Ag4Mo5O17 (P-1) by HSE06 => calculated band gap 3.30 eV
Cu2ZnSnS4 (I-4) by HSE06 => calculated band gap 1.43 eV
MoIn₂O₆ (P4₂/mnm) by DD-RSH-CAM with spin-orbit coupling => calculated band gap 3.11 eV
AgCuHgSiSe4 (I-4) by HSE06 => calculated band gap 0.85 eV
orthorhombic calcium tin oxide by DD-RSH-CAM with spin-orbit coupling => calculated band gap 5.49 eV; vs lab value: optical gap = 4.44 eV (perovskite)
Si₂Se (Cmcm) by HSE06+D3 => calculated band gap 0.41 eV
Ag2GaBO4 (Pc) by HSE06 => calculated band gap 2.22 eV
GaSb₃Te₆ (R3m) by HSE06+D3 => calculated band gap 0.00 eV
AgBaO₂ (P4/mmm) by r²SCAN => calculated band gap 0.00 eV
Ca₄GeO₆ (R3̄c) by r²SCAN => calculated band gap 4.28 eV
CaSiO₃ (calcium metasilicate) (Pbca) by HSE06 => calculated band gap 6.56 eV
KBa2LaF8 (I4/mmm) by HSE06 => calculated band gap 8.85 eV